HgAgAsS3 (space group Cc) ((001) biaxial strain, ε = +0.5%) was studied in PET-OMat-S (machine-learned potential), where its E_strain equals 0.237 meV atom⁻¹ and its mean in-plane stress (negative in compression) equals 0.315 GPa.
Within HSE06@PBE, a 2D slab of MoSeTe (in-plane uniaxial ε = +2.4%, ⊥ shortest lattice translation) is found to have a calculated VBM–CBM gap of 1.5 eV.
Within r²SCAN+rVV10, InCu (space group R-3m) is found to have a DOS within ~0.2 eV of EF of 0.379 states/eV per atom.
millerite (NiS) ((0001) biaxial strain, ε = +1%) was studied in PET-MAD-S 1.6 (machine-learned potential), where its E_strain equals 1.831 meV atom⁻¹ and its mean in-plane stress (negative in compression) equals 2.026 GPa.
A 2D slab of TiS2 was studied in GGA-PBEsol, where its DOS within ~0.2 eV of EF equals 0.124 states/eV per atom.
Within GGA-PBE, CuRh2 (space group I4/mcm) is found to have a DOS within ~0.2 eV of EF of 1.382 states/eV per atom, a spin polarization ratio near the Fermi energy of -12.90 % and a largest local magnetic moment (spin contribution) of 0.831 μ_B.
Within GGA-PBE, FeGeO3 (space group C2/c) is found to have a DOS within ~0.4 eV of EF of 0.162 states/eV per atom, a spin polarization ratio near the Fermi energy of -96.83 % and a largest local magnetic moment (spin contribution) of 3.363 μ_B.
Within PBE+U, CaFeB3O7 (space group Cmme) is found to have a net spin moment of 0.0 μB per atom.